Crystal & System & Theory & Remark & Total electron ionization cross section at 70 eV [Å²] & Total electron ionization cross section at 100 eV [Å²] & Total electron ionization cross section at 200 eV [Å²] & Total electron ionization cross section at 500 eV [Å²] & Total electron ionization cross section at 1000 eV [Å²] \\
\hline
gaseous TaH2Cl2 & name: dichlorodihydridotantalum & binary-encounter-Bethe (BEB) theory on Hartree-Fock orbitals with an ωB97M-V threshold & not checked against measurements; Hartree-Fock's electronic state may differ from DFT's & 11.2 & 10.8 & 8.39 & 4.84 & 2.92 \\